Simulation summary

With rev-vdW-DF2, we obtain for the surface reaction NHN_ads → N2_ads + H_ads on single-crystal Mo(321) (remark: this method missed its lab check) an activation barrier from the adsorbed reactant of 0.62 eV.